First-principles data

| Formula | Space group | Method | K$_{0}$ [GPa] |
|---|---|---|---|
| MnCdSSe | Pmm2, No. 25 | DFT-PBEsol | 56 |
| Y3Co7Cu2 | R-3m | MACE-MPA-0 (machine-learned potential) | 117 |